compound	case	method	remark	net Rh GPC at 200 °C [atoms/nm²]	net Rh GPC at 300 °C [atoms/nm²]	net Rh GPC at 400 °C [atoms/nm²]
thermal ALD of Rh on Rh(211) from Rh(acac)(cod), then N2H4	doses: 10 Pa for 2 s then 100 Pa for 10 s, with 5 s purges, acac: acetylacetonate, cod: 1,5-cyclooctadiene	a mean-field microkinetic model on RPBE//rev-vdW-DF2 (worse than guessing on published processes)	this model missed its lab check; every site acts as a step edge in the model; the precursor already loosens a ligand as it lands; the model has no sink for the precursor's carbon, so any that stays limits growth; no growth of Rh; that may be false, as this functional puts deposition too far uphill	0.00	0.039	0.11